Computed values

Task: estimate the HSE06 result for ordered Cs0.4Li0.6At (C2/m) (+3.6% equibiaxial strain in (100)).
Answer: lowest optical phonon at the zone centre (negative if imaginary) -67.30 cm⁻¹